paratellurite (tellurium(IV) oxide); r²SCAN (remark: with a line 79% as strong at 116 cm⁻¹); wavenumber of the most intense Raman band in the region above 50 cm⁻¹: 642 cm-1